Computed values

When a (210)-oriented BiCoS surface (space group P213, cubic) (spin polarisation off) is calculated with r²SCAN+rVV10, the E_surf is 1.01 J/m^2.

We ran r²SCAN+rVV10 on a (100)-oriented Cd4ZnBe3S8 surface (space group Pc, monoclinic) and found that its E_surf is 0.63 J/m^2.